First-principles data

## a-InZnO (In:Zn = 1:5), O atom (bonded to 1 In and 3 Zn; 3.21 Å from the defect) at interstitial H (charge -1; as a hydroxyl; nearest metals Zn at 2.5 Å, Zn at 2.5 Å, Zn at 2.5 Å, Zn at 2.6 Å and Zn at 3.1 Å)
LAK on r2SCAN geometries results
remark: such values missed their lab check; a learned potential made the glass; it may ionize in a larger cell; metals trap two of the electrons, and in HSE06 such forms are almost never as stable as charge +1
NQCC C_Q for ¹⁷O: 2.31 MHz

## interstitial H at the (10-12) twin boundary in TaN with the WC structure, areal solute density 1/0.69 nm⁻²
r²SCAN results
remark: not checked against measurements
free-surface minus interface segregation energy per solute atom (Rice-Wang, negative = embrittling), with the most stable site on either fracture surface: -1.02 eV
change in work of separation per unit area (solute at its most stable site on either fracture surface): -0.24 J/m2
surface segregation energy from an interstitial site in bulk TaN, solute at its most stable site on either fracture surface (negative if bound): -2.33 eV

## tetragonal MoSi2 (I4/mmm), self-supporting film (orientation (101), thickness 1.19 nm), slab of 12 atomic layers cleaved to leave Si 0.99 Å above the underlying Mo plane on each face, upper face carrying an ordered array of 7.4 F adatoms per nm²
PBEsol on rescaled r2SCAN geometries results
remark: this method missed its lab check on elements' work functions
work function Φ averaged over both faces: 4.91 eV

## orthorhombic PbZrO3, sulfur-for-oxygen substitution (S_{O}), 4f site with 2 Zr neighbours at an average 2.05 Å, optimal growth limit for this defect, μ_S = -0.92 eV and μ_O = -2.09 eV relative to the elemental phases
r2SCAN with HSE06 band edges results
remark: a lower state may be missing; not checked against measurements
ΔEf(q = +5) with the Fermi energy at the VBM: -3.02 eV
ΔEf(q = +4) with the Fermi energy at the VBM: -1.58 eV
ΔEf(q = +3) with the Fermi energy at the VBM: -0.21 eV
ΔEf(q = +2) with the Fermi energy at the VBM: 0.34 eV
ΔEf(q = 0) with the Fermi energy at the VBM: 2.05 eV
ΔEf(q = -1) with the Fermi energy at the VBM: 6.04 eV

## N diffusion toward the bulk at the Mo(100) surface, 1.3 × 10¹⁴ N atoms/cm², migration from the most favorable site no deeper than 2.15 Å to the most favorable one 2.15–4.3 Å deep
RPBE on rescaled rev-vdW-DF2 geometries results
remark: the same calculation in rev-vdW-DF2 missed its lab check; run without spin, though it may be magnetic
ZPE-uncorrected overall barrier: 1.40 eV

## reaction SiH2I2* → SiH2I* + I* on Si-terminated PtSi(011) (axes b < a < c) precovered with 4.4 PF3 per nm², cell cross-section 1.58 nm^2
rev-vdW-DF2 results
remark: this method missed its lab check on clean surfaces' barriers; the layer has a lower arrangement that the search missed; the surface itself rearranges; the layer rearranges into a higher form than its reference, and a lower one may exist; the search may have missed a lower arrangement of the layer; any barrier to entering the layer is left out
ETS − E(gas-phase reactant): 0.13 eV

## bixbyite In2O3, nitrogen-for-oxygen substitution neighboring a molybdenum-for-indium substitution (N_{O}–Mo_{In}), charge +2, on the In site with 6 O at 2.13 to 2.23 Å, atom: N with 1 Mo at 1.75 Å and 3 In at 2.36 to 2.45 Å, part of the defect
PBEsol ΔSCF on r2SCAN geometries results
remark: such values missed their lab check
ΔEB(N 1s) relative to N_O (q = -1): 2.34 eV

## amorphous SiO2 presenting 1.4 free OH per nm², reaction Si* + 4 CH3OH(g) → Si vacancy holding 4 H + Si(OCH3)4(g) at a top Si atom (originally bonded to 4 O), 1.45 nm^2 surface supercell
HSE06-D3(BJ)//r2SCAN+rVV10 results
remark: r2SCAN+rVV10 missed its lab check on which materials etch; a state may be metastable; another Si also takes a fifth neighbour, which the equation doesn't show; one patch of a glass that a learned potential made; the site is in a strained three-membered ring; the surface is metastable, as it has a lower form
ΔE_overall per atom removed: -2.43 eV

## AlN, magnesium-for-aluminum substitution neighboring a lithium-for-aluminum substitution (Mg_{Al}–Li_{Al}), most stable configuration of each charge state
HSE06 results
remark: not checked against measurements
hydrostatic strain-induced shift in formation energy for charge state q = -1 at ΔV/V = -1.5%, with EF at the valence band maximum: 178 meV
hydrostatic strain-induced shift in formation energy for charge state q = -1 at ΔV/V = +1.5%, with EF at the valence band maximum: -186 meV
formation enthalpy change of the defect in charge state -1 with -2% equibiaxial strain in the (001) plane, Fermi energy at the valence-band edge: 606 meV
formation enthalpy change of the defect in charge state -1 with +2% equibiaxial strain in the (001) plane, Fermi energy at the valence-band edge: -708 meV
formation energy at -1% strain under [100] uniaxial stress relative to the unstrained crystal, charge state -1, energetically most favourable orientation, Fermi level at the valence band maximum: 102 meV
formation energy at +1% strain under [100] uniaxial stress relative to the unstrained crystal, charge state -1, energetically most favourable orientation, Fermi level at the valence band maximum: -147 meV

## cubic Ga3AlP4 (P-43m), rhenium-for-gallium substitution (Re_{Ga}), ordered phase of the alloy
HSE06 results
remark: a charge may not be stable
highest stable charge state: 2 e

## N_O-F complex near the a-Al2O3/a-InGaZnO4 interface, distance from interface 1 into the amorphous InGaZnO4: 2.5 Å
r²SCAN results
remark: one site in one model; a metastable level in HSE06; the glass itself may hold the carrier; includes a wider rearrangement of the stack; the same calculation in HSE06 missed its lab check
trap energy ET − EV for the +2/+1 transition, with respect to the a-InGaZnO4 valence band: 0.71 eV

## 5-layer stack of BN in Ab Bc Cb Ac Ca stacking, site order: bottom to top, uppercase = anion
rev-vdW-DF2 results
remark: not checked against measurements; this method probably binds layers somewhat too strongly
layer-layer binding energy per vdW interface: 21.22 meV/Å^2

## Cr adatom on Rh(111)
PBEsol results
remark: the same calculation in r2SCAN+rVV10 missed its lab check on metal adatoms; functionals disagree on its spin
adsorption energy relative to the free atom (negative = bound): -3.593 eV

## indium-doped wurtzite Zn0.67Mg0.33O (4.17% of the cation sites) with 2.08% compensating cation vacancies, fully relaxed Zn29Mg16In2O48 supercell, one special quasi-random structure
HSE06 results
remark: the same calculation in r2SCAN+rVV10 missed its lab check
high-frequency dielectric constant perpendicular to the c axis: 3.34
electronic dielectric constant along [0001]: 3.39

## amorphous multicomponent oxide with In, Ga and Zn cations in a mole ratio of 2:1:3, Zn atom (bonded to 4 O; 3.72 Å from the defect) at an O vacancy holding one H (charge +1; as H on metal; the missing O was bonded to 2 In and 2 Zn; nearest metals Zn at 2.0 Å, In at 2.1 Å, In at 2.4 Å, Zn at 2.5 Å and Zn at 3.5 Å)
HSE06 on r2SCAN geometries results
remark: such values missed their lab check; a learned potential made the glass
⁶⁷Zn NMR quadrupolar coupling parameter C_Q: 19.6 MHz

## adsorbed Au monomer on compressively strained Cu(100) (3%, biaxial)
transition-state theory on r2SCAN+rVV10 results
remark: not checked against measurements
hopping rate per path in the easiest direction at 25 °C: 1300 s⁻¹
hopping rate per path in the easiest direction at 100 °C: 92000 s⁻¹
hopping rate per path in the easiest direction at 250 °C: 1.2e+07 s⁻¹
hopping rate per path in the easiest direction at 400 °C: 1.7e+08 s⁻¹

## corundum (Al2O3), vanadium-for-aluminum substitution, charge 0, spin 1, about C3 symmetry, nucleus: O with 3 Al at 1.85 to 1.99 Å and 1 V at 2.03 Å, 2.03 Å from the atom with the most spin, mean of 3 alike
r2SCAN on HSE06 geometries results
remark: in a test radical the isotropic part was over 25% off the all-electron value
isotropic hyperfine interaction with the oxygen-17 nucleus: -1.36 MHz
uniaxial hyperfine constant b of the oxygen-17 nucleus (A∥ = a + 2b): 0.77 MHz

## monoclinic HfO2 (P21/c), Ti on Hf's site next to interstitial H, net spin 0 μB at charge -1 and 1 μB at charge -2, in a metastable form at charge -2
HISS results
remark: one charge is never the lowest (negative U); the pair isn't bound at some charges; one vibration describes it poorly; such values missed their lab check
Huang-Rhys parameter for charge state -1, from the relaxed geometry of charge state -2: 34
effective phonon energy ħΩ in charge state -1, along the -1/-2 configuration coordinate: 48 meV
Huang-Rhys parameter for charge state -2, from the relaxed geometry of charge state -1: 28
effective phonon energy ħΩ in charge state -2, along the -1/-2 configuration coordinate: 46 meV

## bare (0001) face of beta-Si3N4, Al atom (bonded to 3 N of the surface) of reacted AlEt3 (split into Al (on N) and 3 × C2H5 (on Si)), adsorbate coverage of 0.67 per nm²
r2SCAN+rVV10 results
remark: the surface is metastable, as it has a lower form; other products may be lower
distance from adsorbate Al to the bonded surface N atom: 1.88 Å
height above the topmost non-hydrogen atom of the adsorbate-free surface: -0.4 Å

## a single Na adatom on bare TiN(100)
RPBE results
remark: the same calculation in r2SCAN+rVV10 missed its lab check on metal adatoms; the program warned about an electronic state
adsorption energy relative to the free atom (negative = bound): -0.436 eV

## Al(CH3)3 on Al/Rh-terminated RhAl(110) with 5.9 preadsorbed Cl atoms/nm², cell cross-section 1.01 nm^2
r2SCAN+rVV10//rev-vdW-DF2 results
remark: the same calculation in rev-vdW-DF2 missed its lab check on clean surfaces; the layer rearranges into a higher form than its reference, and a lower one may exist
adsorption energy E_ads (negative = bound): -1.16 eV
change in adsorption energy relative to the clean surface (positive = weaker binding): 0.51 eV

## a Ga dangling bond (backed by three As) with added F near the interface of HfO2 on GaAs(110), 0.9 Å into the GaAs from interface 1, the upper (110) face of GaAs against HfO2
HSE06 results
remark: one site in one model; the site was built around H, so may be tight; a lower structure may be missing; the passivant also bonds to other atoms; not checked against measurements
binding energy of F referenced to interstitial F (6.7 Å into GaAs), Fermi energy at the VBM of GaAs, positive = bound: 2.38 eV
energy gained by moving F from an interstitial site 6.7 Å into GaAs to the bound site, EF at the gap centre of GaAs: 2.74 eV
binding energy (bound if positive) versus interstitial F at a depth of 6.7 Å in GaAs, Fermi energy at the CBM of GaAs: 2.35 eV

## F-covered Ir(111) (8.8 F atoms per nm² on the terrace), etch step *IrF5 + *F → IrF6(g) (the Ir is an adatom, and takes F from the terrace), 1.02 nm^2 surface supercell
r2SCAN+rVV10 results
remark: not checked against measurements; the path was followed in a higher electronic state
reaction energy with the products still adsorbed: 0.74 eV

## beta-Ga2O3 (C2/m), rhenium-for-gallium substitution (Re_{Ga}), charge +1, spin 3/2, on the Ga site with 6 O at a mean 2.00 Å, about Cs symmetry, nucleus: Ga with 6 O at 1.91 to 2.13 Å, 3.11 Å from the atom with the most spin, mean of 2 alike
DD-PBE0 on HSE06 geometries results
remark: the isotropic part lacks core polarization
⁶⁹Ga isotropic hyperfine coupling: 47.1 MHz
⁶⁹Ga anisotropic hyperfine parameter b (A∥ = a + 2b): 1.27 MHz